First-principles data

Pb3ZrTi2O9 [No. 35], Sb substitutional on Ti (Sb_{Ti}), 1/4 substitution; GGA-PBE; lattice parameter a: 5.627 Å; b-axis lattice constant: 16.87 Å; c lattice constant: 4.683 Å; d_avg (doped site to nearest atom): 1.956 Å; relative variation of the volume per atom: 3.534 %